DFT results

According to DFT (r2SCAN), LaPtP (I41md) (remark: doubtful: two programs disagree under PBEsol) has an out-of-plane (c-axis) ρλ product of 60.21 10⁻¹⁶ Ω m².
At the r2SCAN+rVV10 level, CaTiB4 (P6/mmm) shows an out-of-plane (c-axis) ρλ product of 18.67 10⁻¹⁶ Ω m².
According to DFT (PBEsol), Ba2N (P4/nmm) (using the Ba2O cell parameters) has an out-of-plane (c-axis) ρλ product of 189.7 10⁻¹⁶ Ω m².
At the DFT (PBEsol) level, SrCdSi (P63/mmc) (using the SrAgSi cell parameters) shows an out-of-plane (c-axis) ρλ product of 79.01 10⁻¹⁶ Ω m².